{"compound": "ZrBa2S2Te2", "space_group": "I4/mmm", "system": "+3% [001] uniaxial strain, lateral dimensions fixed", "method": "r²SCAN", "strain energy [meV atom⁻¹]": 5.736, "σ (uniaxial, tension positive) [GPa]": 1.874}